* PtPdTi$_{2}$ (Cmmm): r²SCAN occupation n_3d per Ti atom 2.8, centre of gravity of the occupied Ti 3d states with respect to the Fermi energy -2.01 eV, occupation n_4d per Pd atom 9.2, centre of gravity of the occupied Pd 4d states with respect to the Fermi energy -3.88 eV, occupation n_5d per Pt atom 8.9, centre of gravity of the occupied Pt 5d states with respect to the Fermi energy -4.19 eV
* Y$_{4}$N$_{2}$Se$_{2}$S (C2/m): r²SCAN occupation n_4d per Y atom 1.6, Y 4d-band center vs. VBM (occupied states) -2.13 eV, occupation n_2p per N atom 4.1, N 2p-band center vs. VBM (occupied states) -1.21 eV, occupation n_4p per Se atom 4.8, Se 4p-band center vs. VBM (occupied states) -1.92 eV
* ZnIr$_{4}$La (P-6m2): r²SCAN occupation n_5d per La atom 2.3, centre of gravity of the occupied La 5d states with respect to the Fermi energy -3.04 eV, occupation n_4f per La atom 0.2, centre of gravity of the occupied La 4f states with respect to the Fermi energy -1.85 eV, occupation n_5d per Ir atom 8.0, centre of gravity of the occupied Ir 5d states with respect to the Fermi energy -3.02 eV
* VAgCs$_{2}$Se$_{4}$ (Fddd): r2SCAN+rVV10 occupation n_4p per Se atom 4.7, Se 4p-band center vs. VBM (occupied states) -2.01 eV